Computed values

ReY₂B₆ (Pbam) by r2SCAN → modulus of rigidity 192 GPa, elastic modulus (E) 443 GPa, lateral contraction ratio ν 0.15, ρ_calc 7.30 g/cm3, bulk modulus 212 GPa, universal anisotropy index A^U 0.04
CsK₂ScP₂O₈ (P3̄m1) by r2SCAN → modulus of rigidity 41.4 GPa, elastic modulus (E) 103 GPa, lateral contraction ratio ν 0.25, ρ_calc 3.59 g/cm3, bulk modulus 62.9 GPa, universal anisotropy index A^U 1.1
ZnGdCsSe₃ (Cmcm) by r²SCAN+rVV10 → modulus of rigidity 18.2 GPa, elastic modulus (E) 45.1 GPa, lateral contraction ratio ν 0.23, ρ_calc 5.46 g/cm3, bulk modulus 26.9 GPa, universal anisotropy index A^U 1.3 [experimental value: density = 5.439 g/cm³ (orthorhombic, 153 K, X-ray density)]
Zn₆PtPd (P4/mmm) by r2SCAN → modulus of rigidity 42.6 GPa, elastic modulus (E) 116 GPa, lateral contraction ratio ν 0.36, ρ_calc 10.3 g/cm3, bulk modulus 140 GPa, universal anisotropy index A^U 1.9
Al₆Pt₄La (P6̄m2) by r2SCAN → modulus of rigidity 59.5 GPa, elastic modulus (E) 158 GPa, lateral contraction ratio ν 0.33, ρ_calc 9.58 g/cm3, bulk modulus 150 GPa, universal anisotropy index A^U 0.03
La2Cu3AgAs4 (P-4m2) by r2SCAN → modulus of rigidity 32.9 GPa, elastic modulus (E) 88.2 GPa, lateral contraction ratio ν 0.34, ρ_calc 7.54 g/cm3, bulk modulus 92.9 GPa, universal anisotropy index A^U 0.51
double perovskite IrMgLa₂O₆ by r2SCAN → modulus of rigidity 66.0 GPa, elastic modulus (E) 174 GPa, lateral contraction ratio ν 0.32, ρ_calc 7.88 g/cm3, bulk modulus 158 GPa, universal anisotropy index A^U 0.40
α-LaS₂ (P2₁/c) by r2SCAN → modulus of rigidity 38.7 GPa, elastic modulus (E) 98.7 GPa, lateral contraction ratio ν 0.28, ρ_calc 4.81 g/cm3, bulk modulus 72.6 GPa, universal anisotropy index A^U 0.14 [experimental value: LaS2 (cubic): density = 4.83 g/cm³]
PdNiLaGe₂ (P4/nmm) by r2SCAN → modulus of rigidity 52.4 GPa, elastic modulus (E) 137 GPa, lateral contraction ratio ν 0.31, ρ_calc 8.25 g/cm3, bulk modulus 120 GPa, universal anisotropy index A^U 0.56
Ag₄TeSe (Amm2) by r2SCAN → modulus of rigidity 11.5 GPa, elastic modulus (E) 32.3 GPa, lateral contraction ratio ν 0.40, ρ_calc 7.75 g/cm3, bulk modulus 51.3 GPa, universal anisotropy index A^U 1.9
C₁₈H₃₂N₈O₂ (P1̄) by r²SCAN+rVV10 → modulus of rigidity 6.2 GPa, elastic modulus (E) 16.3 GPa, lateral contraction ratio ν 0.31, ρ_calc 1.31 g/cm3, bulk modulus 13.4 GPa, universal anisotropy index A^U 3.6
SnAgLa₃S₇ (P6₃) by r2SCAN → modulus of rigidity 29.6 GPa, elastic modulus (E) 76.3 GPa, lateral contraction ratio ν 0.29, ρ_calc 5.00 g/cm3, bulk modulus 60.7 GPa, universal anisotropy index A^U 0.40 [experimental value: density = 5.158 g/cm³ (hexagonal, calculated from lattice parameters)]
Ca₄As₃ (I4̄3d) by r²SCAN+rVV10 → modulus of rigidity 26.8 GPa, elastic modulus (E) 68.4 GPa, lateral contraction ratio ν 0.27, ρ_calc 3.65 g/cm3, bulk modulus 50.5 GPa, universal anisotropy index A^U 0.40
RhAg₆F₁₂ (R3̄) by r2SCAN → modulus of rigidity 12.6 GPa, elastic modulus (E) 35.5 GPa, lateral contraction ratio ν 0.41, ρ_calc 5.88 g/cm3, bulk modulus 64.7 GPa, universal anisotropy index A^U 0.12
Pr₂O₂Te (I4/mmm) by r2SCAN → modulus of rigidity 37.2 GPa, elastic modulus (E) 95.9 GPa, lateral contraction ratio ν 0.29, ρ_calc 6.68 g/cm3, bulk modulus 74.9 GPa, universal anisotropy index A^U 1.1
ZnMg₂Se₂S (Cmc2₁) by r2SCAN → modulus of rigidity 21.4 GPa, elastic modulus (E) 57.1 GPa, lateral contraction ratio ν 0.33, ρ_calc 3.53 g/cm3, bulk modulus 57.5 GPa, universal anisotropy index A^U 0.07
Pt₁₇Co₁₂ (I4̄3m) by r2SCAN → modulus of rigidity 57.6 GPa, elastic modulus (E) 160 GPa, lateral contraction ratio ν 0.39, ρ_calc 16.8 g/cm3, bulk modulus 237 GPa, universal anisotropy index A^U 0.99
SrSiF₆ (R3̄m) by r2SCAN → modulus of rigidity 31.8 GPa, elastic modulus (E) 83.1 GPa, lateral contraction ratio ν 0.31, ρ_calc 4.10 g/cm3, bulk modulus 71.0 GPa, universal anisotropy index A^U 0.59
Sn₉Mg₂O₁₃ (C2/m) by r2SCAN → modulus of rigidity 38.9 GPa, elastic modulus (E) 94.5 GPa, lateral contraction ratio ν 0.21, ρ_calc 6.05 g/cm3, bulk modulus 46.5 GPa, universal anisotropy index A^U 2.2
La2Cu3AuGe4 (P-4m2) by r2SCAN → modulus of rigidity 47.2 GPa, elastic modulus (E) 123 GPa, lateral contraction ratio ν 0.30, ρ_calc 8.44 g/cm3, bulk modulus 102 GPa, universal anisotropy index A^U 0.29
Ga₂Rh₃Sc (Cmmm) by r2SCAN → modulus of rigidity 74.5 GPa, elastic modulus (E) 198 GPa, lateral contraction ratio ν 0.33, ρ_calc 9.49 g/cm3, bulk modulus 188 GPa, universal anisotropy index A^U 0.56
Mn3Zn5 (Cmmm) by r2SCAN → modulus of rigidity 42.7 GPa, elastic modulus (E) 111 GPa, lateral contraction ratio ν 0.30, ρ_calc 7.25 g/cm3, bulk modulus 91.3 GPa, universal anisotropy index A^U 4.6
ScAs₃O₉ (Cc) by r2SCAN → modulus of rigidity 28.8 GPa, elastic modulus (E) 69.5 GPa, lateral contraction ratio ν 0.21, ρ_calc 3.58 g/cm3, bulk modulus 37.5 GPa, universal anisotropy index A^U 0.50
Ca2Ni3SnGe (Pmma) by r2SCAN → modulus of rigidity 38.8 GPa, elastic modulus (E) 99.7 GPa, lateral contraction ratio ν 0.28, ρ_calc 5.55 g/cm3, bulk modulus 76.5 GPa, universal anisotropy index A^U 0.90
TaLa₃O₇ (Cmmm) by r2SCAN → modulus of rigidity 74.6 GPa, elastic modulus (E) 192 GPa, lateral contraction ratio ν 0.28, ρ_calc 6.97 g/cm3, bulk modulus 142 GPa, universal anisotropy index A^U 0.41
ZnMgCa₄ (F4̄3m) by r2SCAN → modulus of rigidity 12.3 GPa, elastic modulus (E) 31.7 GPa, lateral contraction ratio ν 0.29, ρ_calc 2.08 g/cm3, bulk modulus 24.6 GPa, universal anisotropy index A^U 0.12
RuAg₃Ca₂O₆ (C2/m) by r2SCAN → modulus of rigidity 29.7 GPa, elastic modulus (E) 81.2 GPa, lateral contraction ratio ν 0.37, ρ_calc 5.58 g/cm3, bulk modulus 95.5 GPa, universal anisotropy index A^U 4.6
Co₃La₄C₅ (C2/m) by r2SCAN → modulus of rigidity 30.8 GPa, elastic modulus (E) 83.2 GPa, lateral contraction ratio ν 0.35, ρ_calc 6.46 g/cm3, bulk modulus 89.3 GPa, universal anisotropy index A^U 2.1
Cd₂P₃I (C2/c) by r2SCAN → modulus of rigidity 28.8 GPa, elastic modulus (E) 73.0 GPa, lateral contraction ratio ν 0.27, ρ_calc 5.07 g/cm3, bulk modulus 51.3 GPa, universal anisotropy index A^U 0.22
SrY3Zn4 (P4/mmm) by r2SCAN → modulus of rigidity 31.0 GPa, elastic modulus (E) 78.1 GPa, lateral contraction ratio ν 0.26, ρ_calc 5.33 g/cm3, bulk modulus 54.1 GPa, universal anisotropy index A^U 0.39
InPt₂SrSb (P2₁/m) by r2SCAN → modulus of rigidity 21.9 GPa, elastic modulus (E) 60.9 GPa, lateral contraction ratio ν 0.39, ρ_calc 10.2 g/cm3, bulk modulus 94.9 GPa, universal anisotropy index A^U 1.3
Rh₆CaSi₃As (P6̄m2) by r2SCAN → modulus of rigidity 87.1 GPa, elastic modulus (E) 228 GPa, lateral contraction ratio ν 0.31, ρ_calc 8.39 g/cm3, bulk modulus 200 GPa, universal anisotropy index A^U 0.16